Ti2ZrHfSi8 (Amm2, orthorhombic) by LDA -> density of states N(E) averaged over approximately E_F ± 0.4 eV 0.274 states/eV per atom
VMo2NbS8 (P-6m2, hexagonal) by LDA -> density of states N(E) averaged over approximately E_F ± 0.4 eV 0.375 states/eV per atom, DOS spin polarization near E_F -3.86 %, largest atomic spin magnetic moment 0.305 μB